DFT results

According to PW91, the (110) chalcopyrite ZnSiP2 surface (5.7 Å thick film) has a conduction band minimum below the vacuum level of 5.2 eV. According to RPBE, ordered In0.5Al0.25Ga0.25P0.5As0.5 in Pm, #6 has a cell volume per atom of 26 Å³ per atom.